pristine tetragonal SrTiO3(001) with TiO2 termination, etch step *OH + *OH → *O + H2O(g) (H2O forming from OH and a neighbouring OH; once the site has reacted with 2 HF), 1.21 nm² surface cell | r2SCAN+rVV10 (remark: not checked against measurements; the initial surface may have a lower form) | kinetic barrier: 0.89 eV | transition-state energy relative to the adsorbed products: 0.11 eV | Ea,overall (largest rise from any state to a later one, incl. desorption): 1.33 eV
interstitial C near the interface of SiO2 on 4H-SiC(11-20), 0.9 Å into the 4H-SiC from interface 1, bonded to 1 C + 2 Si at charge +2, bonded to 1 C + 3 Si at charge -2, Fermi level at the VBM of 4H-SiC, against graphite | HISS (remark: one site in one model; a lower state of another sort isn't counted; the defect moves or rebonds away from this site; not checked against measurements) | E^f (q = 0): 2.79 eV
a-InGaZnO4 (low density, 4.75 g/cc), nearest metal to an H on metal at an O vacancy holding two H (charge 0) | HSE06 ΔSCF on r2SCAN geometries (remark: not checked against measurements; a learned potential made the glass) | Ga 2p XPS binding-energy shift from the element's average in the defect-free film (mean over 6 Ga-occupied sites): -0.04 eV | lower end of the range of Ga 2p binding-energy shifts ΔEb at 6 Ga sites (zero at the Ga mean of the film without defects): -0.25 eV | highest gallium 2p binding-energy shift among the 6 sites occupied by gallium, with that element's mean in the defect-free film taken as zero: 0.30 eV | dispersion (1 s.d.) of gallium 2p core-level shifts among the 6 such sites occupied by gallium: 0.21 eV | In 3d XPS binding-energy shift from the element's average in the defect-free film (mean over 5 In-occupied sites): 0.07 eV | lower end of the range of In 3d binding-energy shifts ΔEb at 5 In sites (zero at the In mean of the film without defects): -0.16 eV
vacuum-separated Hf0.5Zr0.5O2 (110) slab containing 12 cation planes and constructed from the non-centrosymmetric orthorhombic structure (space group Pca2_1), P ∥ c, alternating Hf/Zr planes, unpassivated | r2SCAN+rVV10 (remark: not checked against measurements) | layer-averaged cation Bader charge (cation layer 1 from the surface, mean of top and bottom): 2.59 e | layer-averaged cation Bader charge (cation layer 2 from the surface, mean of top and bottom): 2.66 e | layer-averaged cation Bader charge (cation layer 3 from the surface, mean of top and bottom): 2.67 e | layer-averaged cation Bader charge (cation layer 4 from the surface, mean of top and bottom): 2.67 e | layer-averaged cation Bader charge (cation layer 5 from the surface, mean of top and bottom): 2.67 e | layer-averaged cation Bader charge (cation layer 6 from the surface, mean of top and bottom): 2.67 e
wurtzite AlN with Hf on 12.5% of the cation sites and compensating vacancies on 4.17% of the cation sites, stress-free, one quasi-random Al40Hf6N48 cell | HSE06 hybrid DFT | κ⊥ (static, perpendicular to c, fixed strain): 8.44 | ε33^S (static): 12.88
Cu2O(100) surface bearing 5.6 bridging OH groups per nm², representing the native oxide of copper, reaction O-H* + WCl5 → O-WCl4* + HCl, cell footprint 1.43 nm², gas pressure set to 10 Pa | transition-state theory on r2SCAN+rVV10 (remark: this method missed its lab check on sticking probabilities; a lower, reacted state exists; an electron probably moves on adsorption; includes a rearrangement of the surface; with estimated vibrations) | Ea(from adsorbed state, 250 °C) in the Arrhenius rate law: 0.56 eV | log10 of the forward prefactor in s⁻¹ at 250 °C, with the adsorbed state as the initial state: 13.4 | base-10 logarithm of the unimolecular rate constant from the adsorbed state in s⁻¹ at 250 °C: 8.0
organosilicate glass (SiCOH) with 25% of its bridges as Si-CH2-Si (Si32C16O48H32 model), one HF molecule, guest in the most stable position of one cell, its centre 2.44 Å from the nearest atom of the empty glass, nearest guest–host pair H–O at 1.72 Å | PBE0-D3(BJ) on r2SCAN+rVV10 geometries (remark: not checked against measurements; the glass is a bond-switching model) | binding energy of the dissolved species in the host (free gas as zero, negative if bound): -0.52 eV
a-InGaZnO (In:Ga:Zn = 4:1:1), O atom (bonded to 4 In at 2.15 to 2.18 Å), no defects, quench #4 | LAK on r2SCAN geometries (remark: such values missed their lab check; a learned potential made the glass) | ¹⁷O C_Q: 2.33 MHz